GaGe2Te in R3m; mBJ; computed excess of the least direct gap over the band gap in mBJ 0.00 eV
TlIn3I2Br2 in P21/m; mBJ; computed excess of the least direct gap over the band gap in mBJ 0.16 eV
AsBi in R3m; mBJ; computed excess of the least direct gap over the band gap in mBJ 0.24 eV
chalcopyrite As2SnZn; mBJ; computed excess of the least direct gap over the band gap in mBJ 0.00 eV